First-principles data

With rev-vdW-DF2//r2SCAN+rVV10, we obtain for the reaction Hthd → thd* + H* (by O-H scission, opening one of the surface's Si-O bonds; Hthd = 2,2,6,6-tetramethyl-3,5-heptanedione (enol)) on methylated a-SiO2 representing SiOCH, with surface densities of 2.8 nm⁻² for Si-CH3 and 1.4 nm⁻² for OH (slab cell with a surface area of 1.45 nm²) (remark: r2SCAN+rVV10 missed its lab check on barriers; one patch of a glass that a learned potential made; the slab may have a lower form) a reaction barrier from the adsorbed state of 1.89 eV and a TS energy relative to separated reactants of 0.89 eV.
Calculations on Mg in place of one W atom 1.2 Å below the Si-terminated tetragonal WSi2(112) surface (Mg relaxes off the site) with RPBE on rescaled rev-vdW-DF2 geometries (remark: the same calculation in rev-vdW-DF2 missed its lab check on pure metals) yield a reaction energy ΔE for host + Mg(s) → Mg-substituted host + W(s) of 1.79 eV and an energy of the impurity at this site relative to the same kind of site 5.1 Å deep (negative means more stable here) of -0.47 eV.
Calculations on a Ga atom (with a share of the trapped electrons; neighbours O at 1.85, 1.90 and 1.91 Å; nearest metal Ga at 2.37 Å; 4.1 Å from the defect) at an O vacancy holding one H (charge -1; as H on metal; the missing O was bonded to 1 Ga and 3 Zn; nearest metals Ga at 1.8 Å, Zn at 1.9 Å, Zn at 2.2 Å, Zn at 2.6 Å and Zn at 3.3 Å) in In-Ga-Zn oxide (amorphous, 1:3:6 metal atomic ratio) with r²SCAN (remark: a learned potential made the glass; metals trap two of the electrons, and in HSE06 such forms are almost never as stable as charge +1) yield a change in atomic-sphere s occupancy Δns (same atom, with the defect minus without) of 0.11.
With rev-vdW-DF2//r2SCAN+rVV10, we obtain for the reaction 1/2 Cl2(g) → Cl(surface) on initially bare RuAl(110), after adsorbing 12.0 Cl per nm² (1.00 nm² cell) (remark: r2SCAN+rVV10 missed its lab check; a rebuilt layer, which a real surface needn't reach; r2SCAN+rVV10's magnetism here may be an artefact) a coverage-averaged reaction energy, 0 → this coverage of -1.90 eV and a coverage-averaged reaction energy, 8.0 nm⁻² → this coverage of -1.30 eV.
Calculations on one Kr atom in vitreous Al2O3 with PBE0-D3(BJ) on r2SCAN+rVV10 geometries (remark: not checked against measurements; a learned potential made the glass) yield an insertion energy at the most favorable site (from the gas phase, negative when bound, median across 5 cells) of 1.60 eV.
Calculations on cyclo[C(CH2CH3)(SiI2)CHCHCHCH](ad) → C2H5C5H4(ad) + SiI2(ad) on CoSi2(111) (Si-terminated) with rev-vdW-DF2 yield a C-Si bond length in the transition state (breaking bond) of 2.77 Å, a TS imaginary mode frequency with a frozen slab (absolute value) of 100 cm-1, a net atomic Bader charges summed over the adsorbate in the transition state of -1.18 e and a ZPE correction to Ea,fwd of -0.04 eV.
Calculations on the second transition state in the aqueous cleavage of the Si-N bond of Si(NH2)2F-NHSiH3 (a cluster model of silicon nitride) by H3PO4 (4 further explicit waters, etchant at 1 mol/L, associative path; at this point: 2 H transfers) with ωB97M-V/SMD//B3LYP-D4 yield a WBI of the Si–N bond to the leaving group of 0.77, an IAO-derived charge of the silicon center of 1.82 e and an IAO charge on the leaving N of -1.16 e.
With r²SCAN, we obtain for a single Na impurity in OSG (SiCOH) with a CH3/Si ratio of 1 (charge: +1, configurational average over supercells) (remark: the glass is a bond-switching model) a Na Bader charge, initial configuration of migration of 0.90 e, a M_tot at the migration IS of 0 Bohr magnetons, a first-neighbor distance of Na at the starting point of the migration path of 2.30 Å and a strain energy of the glass in the initial state of migration of 0.48 eV.
With r²SCAN, we obtain for an In atom (with a share of the trapped electrons; neighbours O at 2.07, 2.14, 2.16 and 2.21 Å; nearest metal Ga at 2.68 Å; 2.1 Å from the defect) at an O vacancy holding one H (charge -1; as H on metal; the missing O was bonded to 1 In and 2 Ga; nearest metals Ga at 1.8 Å, Ga at 1.8 Å, In at 2.1 Å, Ga at 3.6 Å and Ga at 3.6 Å) in In-Ga-Zn oxide (amorphous, 2:3:1 metal atomic ratio) (remark: such values missed their lab check, which had only other elements; a learned potential made the glass; it may ionize in a larger cell; metals trap two of the electrons, and in HSE06 such forms are almost never as stable as charge +1) a C_Q (e²qQ/h) of ¹¹⁵In of 344 MHz and a ηQ of 0.08.
Calculations on the loss of one H atom from adsorbed (CH3)3CN to the Mo(110) surface, leaving CH3C(CH2)(CH3)N* and H* with harmonic transition-state theory on r2SCAN+rVV10//rev-vdW-DF2 (remark: the same calculation in rev-vdW-DF2 missed its lab check on barriers) yield a 200 °C forward rate constant, log10(k/s⁻¹) of 4.6, a 300 °C forward rate constant, log10(k/s⁻¹) of 6.0, a 400 °C forward rate constant, log10(k/s⁻¹) of 7.0 and a base-10 logarithm of the per-site reverse rate constant in s⁻¹ at 300 °C and unit coverages of 2.8.
With ωB97X-D3(BJ), we obtain for gaseous GeH3(NH2)⁺ (doublet, cation of: aminogermane) a largest angle subtended at Ge by H and N of 101 degrees.
Calculations on an O atom (bonded to 1 In, 1 Ga and 1 Zn; 3.63 Å from the defect) at interstitial H (charge -1; as a hydroxyl; nearest metals Zn at 2.5 Å, Ga at 2.8 Å, In at 2.9 Å, Zn at 3.0 Å and Ga at 3.1 Å) in non-crystalline InGaZnO4 formed by cooling at 270 kelvin per picosecond with HSE06 on r2SCAN geometries (remark: such values missed their lab check; a learned potential made the glass; metals trap two of the electrons, and in HSE06 such forms are almost never as stable as charge +1; includes a lasting rearrangement of the glass) yield an oxygen-17 quadrupolar coupling C_Q of 5.08 MHz.
Calculations on an adlayer of MeCp on Si-terminated ZrSi2(021) (axes c < a < b) (1.53 nm² cell) with rev-vdW-DF2 yield a work function for an areal density of 4.6 adsorbates per nm² of 3.84 eV and an average Bader charge per adsorbate at a coverage of 4.6 nm⁻² of -0.62 e.
With rev-vdW-DF2//r2SCAN+rVV10, we obtain for the reaction N-H* + PH3 → N-PH2* + H2 on amorphous Si2N2O slab bearing NH2 (1.7 nm⁻²), OH (3.4 nm⁻²) and NH (3.4 nm⁻²) (slab cell with a surface area of 1.18 nm²) (remark: r2SCAN+rVV10 missed its lab check on barriers; its edge-sharing tetrahedra may be unusually reactive; one patch of a glass that a learned potential made; the slab has a lower form) a reaction barrier from the adsorbed state of 2.21 eV and a TS energy relative to separated reactants of 1.90 eV.
Calculations on aq. HOCl oxidation of GeH2(SiH3)-SiH3 (Ge-Si bond, SiGe cluster model) (etchant conc. 1 M, single-step oxidation, 3 added explicit H₂O) with PBE0-D3(BJ)/SMD//B3LYP-D4 (remark: this method missed its lab check) yield a Gibbs free energy of the reactant complex relative to the separated reactants at 25 °C of 30.1 kJ/mol, a Gibbs energy of the transition state relative to the separated reactants (Ge-O forms, Si-O forms, Ge-Si breaks, O-Cl breaks and H transfer, 25 °C) of 86.5 kJ/mol and a G(product complex) − G(separated reactants) at 25 °C of -324.0 kJ/mol.
Calculations on the gas-phase dissociation C2H3⁺ → CH2 + CH⁺ (parent molecule: vinyl radical) with ωB97M-V//ωB97X-D3(BJ) (remark: not checked against measurements) yield an E_diss at 0 K of 9.26 eV.